Simulation summary

formula & case & functional & remark & E$_B$(Ga 2p3/2) (adsorbate-free surface E$_{vac}$ = 0, calibrated to one experimental line) [eV] \\
\hline
adsorbate-free β-Ga$_2$O$_3$(010) & surface Ga atom (bonded to 3 O, and to Cl of the adsorbate; 0.1 Å above the adsorbate-free surface's top heavy atom; Ga-O 1.82 to 1.91 Å, Ga-adsorbate Cl 2.22 Å) beside reacted HfCl4 (split into Cl3Hf (on Ga and O) and Cl (on Ga)), adsorbate coverage of 0.73 per nm² & PBEsol ΔSCF on r2SCAN+rVV10 geometries & its lab check passed, but had no case like this; the surface is metastable, as it has a lower form; its calibration, in a metal, may not carry over; other products may be lower & 1123.58 \\